Calculated properties

When MgCuSn (space group F-43m) is calculated with r²SCAN, the ρ is 5.82 g cm⁻³, the decomposition energy (negative if stable) is -33 meV per atom, the cohesion energy is 3.14 eV atom⁻¹ and the electronic density of states at the Fermi level N(E_F) is 0.33 per eV per atom.
We ran r²SCAN on monoclinic LiPr2(CN2)2F3 (space group C2/c, no. 15) and found that its ρ is 4.78 g cm⁻³ and its decomposition energy (negative if stable) is -3 meV per atom.
When tetragonal Pr2FeRuSi2 (space group P-4m2, no. 115) is calculated with r²SCAN, the ρ is 6.73 g cm⁻³, the decomposition energy (negative if stable) is 66 meV per atom and the electronic density of states at the Fermi level N(E_F) is 0.47 per eV per atom.
We ran r²SCAN on tetragonal La4Cu3Sb8 (space group I-42m, no. 121) and found that its ρ is 7.18 g cm⁻³, its decomposition energy (negative if stable) is -3 meV per atom, its cohesion energy is 4.06 eV atom⁻¹ and its electronic density of states at the Fermi level N(E_F) is 0.35 per eV per atom.
We ran r²SCAN+rVV10 on scheelite-type CaZnF4 and found that its ρ is 4.03 g cm⁻³, its decomposition energy (negative if stable) is 14 meV per atom and its cohesion energy is 4.68 eV atom⁻¹.
When monoclinic Sr2SiS4 (space group P21/m, no. 11) is calculated with r²SCAN+rVV10, the ρ is 3.26 g cm⁻³, the decomposition energy (negative if stable) is -65 meV per atom and the cohesion energy is 4.83 eV atom⁻¹. When it is measured, the density is 3.23 g/cm³ (monoclinic, X-ray density).
When bcc rhenium is calculated with r²SCAN, the ρ is 20.84 g cm⁻³, the cohesion energy is 7.27 eV atom⁻¹ and the electronic density of states at the Fermi level N(E_F) is 0.925 per eV per atom. Measurements on Re (P63/mmc) find a density of 21.02 g/cm³ (at STP). Measurements on Re (hexagonal close-packed, P63/mmc) find a cohesive energy of 791 kJ/mol, or 8.2 eV per atom (enthalpy of sublimation).
We ran r²SCAN on orthorhombic PuCu4Ga (space group Cmmm, no. 65) and found that its ρ is 10.26 g cm⁻³, its decomposition energy (negative if stable) is -12 meV per atom, its cohesion energy is 3.81 eV atom⁻¹ and its electronic density of states at the Fermi level N(E_F) is 0.61 per eV per atom.
When triclinic PbPt2O4 (space group P-1, no. 2) is calculated with r²SCAN, the ρ is 11.77 g cm⁻³, the decomposition energy (negative if stable) is -48 meV per atom, the cohesion energy is 4.51 eV atom⁻¹ and the electronic density of states at the Fermi level N(E_F) is 0.35 per eV per atom.
We ran r²SCAN+rVV10 on Ni2CrTe3 (space group P3m1) and found that its ρ is 6.95 g cm⁻³, its decomposition energy (negative if stable) is 55 meV per atom, its cohesion energy is 3.75 eV atom⁻¹ and its electronic density of states at the Fermi level N(E_F) is 0.53 per eV per atom.
When tetragonal La16OsSi11 (space group P-4, no. 81) (spin polarization neglected) is calculated with r²SCAN, the ρ is 5.60 g cm⁻³, the cohesion energy is 5.06 eV atom⁻¹ and the electronic density of states at the Fermi level N(E_F) is 0.186 per eV per atom.
When cubic OsPt8Ga7Sn8 (space group F-43m, no. 216) is calculated with r²SCAN, the ρ is 11.12 g cm⁻³, the decomposition energy (negative if stable) is 97 meV per atom, the cohesion energy is 4.58 eV atom⁻¹ and the electronic density of states at the Fermi level N(E_F) is 0.34 per eV per atom.
When Pr3ErO6 (space group Ia-3) is calculated with r²SCAN, the ρ is 6.75 g cm⁻³ and the decomposition energy (negative if stable) is 27 meV per atom.
We ran r²SCAN on monoclinic LiBiSi2O6 (space group C2/c, no. 15) and found that its ρ is 5.25 g cm⁻³, its decomposition energy (negative if stable) is 27 meV per atom and its cohesion energy is 5.51 eV atom⁻¹.
We ran r²SCAN+rVV10 on 2H-silver cobalt oxide and found that its ρ is 7.68 g cm⁻³, its decomposition energy (negative if stable) is -107 meV per atom and its cohesion energy is 4.50 eV atom⁻¹.
When potarite (PdHg) is calculated with LDA, the ρ is 15.51 g cm⁻³, the decomposition energy (negative if stable) is -38 meV per atom and the electronic density of states at the Fermi level N(E_F) is 0.24 per eV per atom. In experiments on it, the density is 14.88 g/cm³ (potarite, measured on natural mineral).